{"compound": "monoclinic In2Cd3Te6", "space_group": "C2, #5", "method": "r²SCAN+rVV10", "heat of formation [eV per atom]": -0.5}
{"compound": "perovskite CrInO3", "method": "r²SCAN+U+rVV10", "heat of formation [eV per atom]": -2.1}
{"compound": "SrAg4Ga2", "space_group": "I4/mmm", "method": "r²SCAN+rVV10", "heat of formation [eV per atom]": -0.2}
{"compound": "Ti5CO2N2", "space_group": "R-3m", "method": "DFT (r2SCAN)", "heat of formation [eV per atom]": -2.0}
{"compound": "beta-calcium nitride", "method": "hybrid DFT (HSE06)", "heat of formation [eV per atom]": -0.7, "observed": "Ca3N2 (hexagonal): formation enthalpy -432 kJ/mol"}
{"compound": "monoclinic UCd2O5", "space_group": "C2/c, #15", "method": "DFT (r2SCAN)", "heat of formation [eV per atom]": -2.3}
{"compound": "rhombohedral In8AlAs7F48", "space_group": "R-3, #148", "method": "DFT (r2SCAN)", "heat of formation [eV per atom]": -2.3}
{"compound": "Sn2SeS", "space_group": "Pmn21", "method": "r²SCAN+rVV10", "heat of formation [eV per atom]": -0.5}
{"compound": "tetragonal Cu3GeSe4", "space_group": "I-42m, #121", "method": "DFT (r2SCAN)", "heat of formation [eV per atom]": -0.3}
{"compound": "cubic TiCd2O4", "space_group": "Fd-3m, #227", "method": "DFT (r2SCAN)", "heat of formation [eV per atom]": -2.1}
{"compound": "monoclinic PdCu2Te6", "space_group": "P21/c, #14", "method": "r²SCAN+rVV10", "heat of formation [eV per atom]": 0.0}
{"compound": "cubic Ag26SrF27", "space_group": "Fm-3m, #225", "method": "DFT (r2SCAN)", "heat of formation [eV per atom]": -1.3}
{"compound": "monoclinic Sn15TiZn8O40", "space_group": "Cm, #8", "method": "HSEsol", "heat of formation [eV per atom]": -1.7}
{"compound": "rhombohedral AgLaO2", "space_group": "R-3m, #166", "method": "hybrid DFT (HSE06)", "heat of formation [eV per atom]": -2.3}
{"compound": "orthorhombic GaSmSb2", "space_group": "C2221, #20", "method": "DFT (r2SCAN)", "heat of formation [eV per atom]": -0.8}
{"compound": "tetragonal CuRb2F5", "space_group": "P4/mmm, #123", "method": "DFT (r2SCAN)", "heat of formation [eV per atom]": -2.4}